First-principles data

| Compound | Space group | Method | Density of states within about 0.4 eV of the Fermi energy [states/eV per atom] |
|---|---|---|---|
| ZrAgZn₂ | Fm3̄m, cubic | DFT (PBEsol) | 0.425 |